Calculated properties

Task: estimate the r2SCAN result for Hf₂BiAs (#194).
Answer: partial DOS of Hf 5d states at E_F per eV and Hf atom 0.43, partial DOS of Bi 6s states at E_F per eV and Bi atom 0.006, partial DOS of Bi 6p states at E_F per eV and Bi atom 0.034, partial DOS of As 4s states at E_F per eV and As atom 0.001 and partial DOS of As 4p states at E_F per eV and As atom 0.019

Q: What does r2SCAN give for Rh₃IrZn₄ (#123)?
A: The partial DOS of Rh 4d states at E_F per eV and Rh atom is 0.76, the partial DOS of Ir 5d states at E_F per eV and Ir atom is 1.15 and the partial DOS of Zn 3d states at E_F per eV and Zn atom is 0.029.

Q: What does r2SCAN give for CuPdSe (#12)?
A: The partial DOS of Cu 3d states at E_F per eV and Cu atom is 0.24, the partial DOS of Pd 4d states at E_F per eV and Pd atom is 0.55 and the partial DOS of Se 4p states at E_F per eV and Se atom is 0.65.

Q: What does r2SCAN give for Sr3Pt3Ga8 (Immm)?
A: The partial DOS of Sr 4d states at E_F per eV and Sr atom is 0.19, the partial DOS of Pt 5d states at E_F per eV and Pt atom is 0.14, the partial DOS of Ga 4s states at E_F per eV and Ga atom is 0.028 and the partial DOS of Ga 4p states at E_F per eV and Ga atom is 0.22.

Q: What does r2SCAN give for Co₄NiIr₃ (#12)?
A: The partial DOS of Co 3d states at E_F per eV and Co atom is 0.93, the partial DOS of Ni 3d states at E_F per eV and Ni atom is 0.72 and the partial DOS of Ir 5d states at E_F per eV and Ir atom is 0.65.

Q: What does r2SCAN give for Ta₇Mo (#47)?
A: The partial DOS of Ta 5d states at E_F per eV and Ta atom is 0.90 and the partial DOS of Mo 4d states at E_F per eV and Mo atom is 0.70.

Task: estimate the r2SCAN result for Ba₂Sr₄Ca₅ (#12).
Answer: partial DOS of Ba 5d states at E_F per eV and Ba atom 1.10, partial DOS of Sr 4d states at E_F per eV and Sr atom 0.72 and partial DOS of Ca 3d states at E_F per eV and Ca atom 0.55

Q: What does r2SCAN give for La3Fe3Ga (Cmcm)?
A: The partial DOS of La 5d states at E_F per eV and La atom is 0.53, the partial DOS of La 4f states at E_F per eV and La atom is 0.071, the partial DOS of Fe 3d states at E_F per eV and Fe atom is 0.69, the partial DOS of Ga 4s states at E_F per eV and Ga atom is 0.017 and the partial DOS of Ga 4p states at E_F per eV and Ga atom is 0.31.